First-principles data

The band of the Si-O stretch of O bonded to Ru and Si (one mode per cell) at the reacting site before the step O-Ru(EtCp)* + N2H4 → O-Ru(NHNH2)* + EtCpH (earlier: Ru(EtCp)(dmpd) binds at O-H and loses dmpd as Hdmpd; dmpd = 2,4-dimethylpentadienyl) on α-cristobalite SiO2(101) with 4.9 single silanols per nm² (1.6 nm² cell) was studied in PBEsol (remark: such values missed their lab check in r2SCAN+rVV10; another conformer than in r2SCAN+rVV10), where its ν̃_harm equals 991 cm-1.

Within rev-vdW-DF2, the band of the Si-N stretch of NH2 bonded to Si (mixed with the motion of the slab's own bonds; one mode per cell) at the reacting site before the step N-H* + SiCl4 → N-SiCl3* + HCl on β-Si3N4(0001) with 6.0 NH2/nm² and 6.0 NH/nm² (slab model with a cell area of 1.5 nm²) (remark: such values missed their lab check in r2SCAN+rVV10) is found to have a ν̃_harm of 815 cm-1.